DFT results

Formula, Symmetry, Functional, Main component Vzz of the EFG tensor at Tl [×10²¹ V/m²], Tl-site field-gradient asymmetry parameter, Main component Vzz of the EFG tensor at Ti [×10²¹ V/m²], Ti-site field-gradient asymmetry parameter, Absolute value of eQV_zz/h at the titanium nucleus [MHz], Highest Ti NQR frequency [MHz]
orthorhombic TlUTiTe5, "Pmma, #51", r²SCAN+rVV10, -5.21, 0.64, -3.02, 0.11, 18.0, 3.85